Calculated properties

rev-vdW-DF2 gives Rh(CH2CHCH2)(CO)2 on H-precovered Rh(211) (11.2 H/nm²) (simulation cell of 1.07 nm² in the surface plane) a shortest bond from adsorbate Rh to surface Rh of 2.69 Å, a shortest bond from adsorbate C to surface Rh of 1.99 Å, a shortest bond from adsorbate H to surface Rh of 1.99 Å, a longest Rh-C bond length within the adsorbate of 2.27 Å, a longest C-C bond length within the adsorbate of 1.46 Å and a C-O bond length within the adsorbate of 1.18 Å.